First-principles data

Ag₃Cu₃P₂S₈ (P1, No. 1) / DFT (r2SCAN) / electron band mass 0.27 m0
AgCl₅HoK (C2/c, No. 15) / r2SCAN+rVV10 / electron band mass 0.58 m0
Li4SeO5 (C2/c) / DFT (r2SCAN) / electron band mass 0.78 m0
C₈H₁₄CdCl₂N₆O₂ (P-1, No. 2) / r2SCAN+rVV10 / electron band mass 4.60 m0
HRb₃Se (Pm-3m, No. 221) / r2SCAN+rVV10 / electron band mass 0.36 m0
AgScSeSrTe₂ (Cmcm, No. 63) / r2SCAN+rVV10 / electron band mass 0.69 m0
Ca₄Cu₅O₁₀ (Cmme, No. 67) / DFT (r2SCAN) / electron band mass 2.40 m0
C₁₆H₂₀O (P2₁, No. 4) / r2SCAN+rVV10 / electron band mass 3.50 m0
2H-CuInO₂ / DFT (r2SCAN) / electron band mass 0.51 m0
Mg₂Mn₃O₇ (P-1, No. 2) / r2SCAN+U / electron band mass 1.40 m0
S₄Sn₂U (Pbam, No. 55) / r2SCAN+rVV10 / electron band mass 4.30 m0
As₂CuK₅ (R-3m, No. 166) / r2SCAN+rVV10 / electron band mass 0.25 m0